First-principles data

| crystal | space group | theory | remark | heat of formation [eV per atom] |
|---|---|---|---|---|
| Ni2CuSn | No. 139 | LDA | doubtful: it includes the strain energy of another functional's geometry | -0.18 |
| Zr3Pt2NiGa3 | P-62m | PET-OMat-S (machine-learned potential) | - | -0.87 |
| Sc3Pd2Ga | No. 123 | HSE | doubtful: it includes the strain energy of another functional's geometry | -0.92 |
| In4SiGe3O14 | No. 166 | GGA-PBEsol | - | -1.85 |
| Rb2AuLiSe2 | No. 12 | r²SCAN | - | -1.07 |
| Cs2VF4 | I4/mmm | GGA-PBEsol | - | -2.64 |
| Y2Co2RhGe | C2/m | GGA-PBEsol | - | -0.57 |
| Re2SSe3 | No. 164 | rVV10 | - | -0.04 |
| Mg2Hg4STe5 | No. 156 | r²SCAN | - | -0.49 |
| Cd3In2GaSb3S3 | No. 8 | r²SCAN | - | -0.48 |
| Sc4TiNbIn6 | No. 139 | optB86b-vdW | doubtful: it includes the strain energy of another functional's geometry | -0.32 |
| La3Ti3Al2C2 | No. 69 | r²SCAN | - | -0.23 |
| Cd2HgZnSe4 | No. 160 | optB88-vdW | doubtful: it includes the strain energy of another functional's geometry | -0.48 |
| MgZnCdSnSe4 | I-4 | GGA-PBEsol | - | -0.59 |
| Ta2NbC2 | No. 15 | r2SCAN+SOC | - | -0.69 |
| YNbO4 | No. 216 | SevenNet-0 (machine-learned potential) | - | -2.90 |
| Zr6RuAlC4 | No. 187 | HSE | doubtful: it includes the strain energy of another functional's geometry | -0.83 |
| Tl3TeBr | C2/m | r2SCAN+rVV10 | - | -0.57 |
| Ge2NiCl6 | P-3 | r2SCAN+rVV10 | - | -0.96 |
| BaTaN2 | No. 166 | r2SCAN+D3(BJ) | - | -1.13 |
| KCdTlCl6 | No. 149 | GGA-PBEsol | - | -1.19 |
| MgZrCuAg | No. 216 | r²SCAN | - | -0.13 |
| CuAl3As2Te2 | P-4m2 | r²SCAN | - | -0.51 |
| TiVAl6 | No. 123 | r²SCAN | - | -0.39 |
| HfTaSi2C4 | No. 156 | LDA | doubtful: it includes the strain energy of another functional's geometry | -0.06 |
| BaTaN3 | No. 63 | r²SCAN | - | -0.94 |
| AuPS2 | No. 6 | rVV10 | - | -0.19 |
| Ga3Al2N4P | No. 8 | HSE | - | -0.75 |
| Na2InI3 | No. 71 | PET-MAD-S 1.6 (machine-learned potential) | - | -1.26 |
| Nb4Ru | No. 69 | HSE | - | -0.09 |
| Sc2TiPtN | No. 123 | BEEF-vdW | doubtful: it includes the strain energy of another functional's geometry | -1.18 |
| TaSi3CGe3 | No. 160 | r2SCAN+SOC | - | 0.21 |